Simulation summary

AB-type thermal ALD of MoSi2 on silicon-terminated hexagonal MoSi2(10-11) (A = MoI4, B = SiH3CH3), doses: 10 Pa for 2 s then 100 Pa for 10 s, with 5 s purges; a mean-field microkinetic model on optB88-vdW//rev-vdW-DF2 (worse than guessing on published processes) (remark: this model missed its lab check; growth from the precursor alone may be false; saturation is unsure, as dense layers rebuild the surface; no growth of MoSi2, with solid MoC favoured; that may be false, as this functional puts deposition too far uphill; not yet steady); net growth per cycle (GPC) of Mo at 100 °C: 0.012 atoms/nm²; net growth per cycle (GPC) of Si at 100 °C: 0.00 atoms/nm²
thermal ALD of Mo on Mo(110) from MoH2(EtCp)2, then O2, then H2, doses: 10 Pa for 2 s then 100 Pa for 10 s then 100 Pa for 10 s, with 5 s purges; a mean-field microkinetic model on r²SCAN+rVV10//rev-vdW-DF2 (worse than guessing on published processes) (remark: this model missed its lab check; the precursor already loosens a ligand as it lands; the model has no sink for the precursor's carbon, so any that stays limits growth; saturation is unsure, as dense layers rebuild the surface; self-limited growth, with solid MoO2 favoured; not yet steady); net growth per cycle (GPC) of Mo at 300 °C: 0.62 atoms/nm²